According to r2SCAN, the (110) surface of MoIr7 (space group Fm-3m) has an E_surf of 3.14 J/m^2.
At the r2SCAN+rVV10 level, the HfTa5Mo6(001) surface (space group Immm, no. 71) shows an E_surf of 2.99 J/m^2.